First-principles data

r2SCAN predicts that MnAlB (C2/m) has a modulus of rigidity of 133 GPa and an E of 305 GPa.